* Rb4CdZnSn2 [C2/m], Cu substituting for Zn, 1 in 4: r2SCAN+D3(BJ)-ATM calculated largest spacing between adjacent energy levels near the Fermi level 0.237 eV, calculated energy gap between occupied and unoccupied states 0.000 eV
* BaMoSbO6 [P312]: PET-OMAD-S (machine-learned potential) bulk modulus B 76 GPa
* ZrFe4Si2 [P42/mnm], (100) surface plane, 10.3 Å thick layer: HSE06 net magnetic moment μ 1.49 μB per atom
* Zr5CN4 [Immm]: HSE06 DOS within ~0.4 eV of E_F 0.264 states/eV per atom
* PdAu12In6 [R-3]: optB88-vdW (remark: doubtful: it includes the strain energy of another functional's geometry) formation energy -0.09 eV/atom
* CrRu2 [P63/mmc], (10-10) surface plane, 10.7 Å thick layer: LDA DOS within ~0.2 eV of E_F 0.976 states/eV per atom, spin polarization P close to the Fermi level 22.69 %, maximum local spin moment 2.190 μB
* VNi2Al3 [P4/mmm], (110) surface, 7.8 Å film: r2SCAN DOS within ~0.2 eV of E_F 0.615 states/eV per atom
* MgZn2S2Te [P3m1], neutral Mg vacancy, 54-atom cell: AM05 calculated largest spacing between adjacent energy levels near the Fermi level 0.987 eV, calculated energy gap between occupied and unoccupied states 0.000 eV